- rhombohedral Ca₃Y₅P₄ (space group R3̄m): r²SCAN magnetic moment 0.00 Bohr magnetons per atom
- hexagonal Sr₂Pd₃Ag (space group P6₃/mmc): isotropic Eliashberg theory in PBEsol superconducting Tc within the isotropic approximation to Eliashberg theory 0.0 K
- cubic MgPd₂Sn (space group Fm3̄m), wavelength: 633, thickness: 10: PBE smallest eigenvalue of the plasma frequency tensor 7.14 eV, transparency bandwidth above the lowest plasmon energy 0.00 eV, R(633 nm) 40 %, plasmonic quality factor −ε1/ε2 at 633 nm 0.53, CIELAB L* 59, a* (CIE 1976 L*a*b*) 9
- tetragonal lithium calcium germanate (Li₂CaGeO₄) (space group I4̄2m): DD-r2SCANH with spin-orbit coupling theoretical energy gap 8.00 eV